Computed values

Within r²SCAN, Y3O (No. 182) is found to have an electronic DOS at the Fermi energy of 0.86 per eV per atom.

NbSn (No. 63) was studied in r²SCAN, where its electronic DOS at the Fermi energy equals 0.47 per eV per atom.

Within r²SCAN, Sc2Sn3Bi (No. 141) is found to have an electronic DOS at the Fermi energy of 0.40 per eV per atom.

Within r²SCAN, La11Pt4In9 (Cmmm) is found to have an electronic DOS at the Fermi energy of 0.61 per eV per atom.

TiPdPt14 (No. 123) was studied in r²SCAN, where its electronic DOS at the Fermi energy equals 1.30 per eV per atom.

Ba2Au4In3Ga (No. 115) was studied in r²SCAN, where its electronic DOS at the Fermi energy equals 0.54 per eV per atom.

Within r2SCAN+rVV10, Sr8Bi5As (No. 82) is found to have an electronic DOS at the Fermi energy of 0.75 per eV per atom.

DyRh4B4 (No. 137) was studied in r²SCAN, where its electronic DOS at the Fermi energy equals 0.47 per eV per atom.

Within r2SCAN+U, Co2Fe3Sn(PO4)6 (No. 1) is found to have an electronic DOS at the Fermi energy of 0.23 per eV per atom.

Ti6Ga2Al (P-62m) was studied in r²SCAN, where its electronic DOS at the Fermi energy equals 0.76 per eV per atom.

Within r²SCAN, Zr4RhPd (Cmmm) is found to have an electronic DOS at the Fermi energy of 0.64 per eV per atom.

Sc3Ni (Immm) was studied in r²SCAN, where its electronic DOS at the Fermi energy equals 1.05 per eV per atom.

Sc3Ni8Cu (No. 160) was studied in r²SCAN, where its electronic DOS at the Fermi energy equals 0.72 per eV per atom.

Within r²SCAN, MoCr2Rh5 (No. 139) is found to have an electronic DOS at the Fermi energy of 0.89 per eV per atom.

Within r²SCAN, PdCu3Au7 (No. 156) is found to have an electronic DOS at the Fermi energy of 0.31 per eV per atom.

Within r2SCAN+rVV10, Sb3As2 (No. 166) is found to have an electronic DOS at the Fermi energy of 0.45 per eV per atom.

Within r2SCAN+rVV10, Mg2InBi (No. 123) is found to have an electronic DOS at the Fermi energy of 0.32 per eV per atom.

Within r2SCAN+U, Na5V3F12 (No. 189) is found to have an electronic DOS at the Fermi energy of 0.29 per eV per atom.

Within r²SCAN, TiGa2 (No. 65) is found to have an electronic DOS at the Fermi energy of 0.35 per eV per atom.

Within r²SCAN, Ta5VW4 (P4/mmm) is found to have an electronic DOS at the Fermi energy of 0.85 per eV per atom.

Ta2NbMn9 (P1) was studied in r²SCAN, where its electronic DOS at the Fermi energy equals 0.77 per eV per atom.

Within r2SCAN+rVV10, Sc5Sb4Te (No. 87) is found to have an electronic DOS at the Fermi energy of 0.26 per eV per atom.

ZrPd6Al (No. 123) was studied in r²SCAN, where its electronic DOS at the Fermi energy equals 0.28 per eV per atom.

Ba2Pt4InSb3 (P-4m2) was studied in r²SCAN, where its electronic DOS at the Fermi energy equals 0.54 per eV per atom.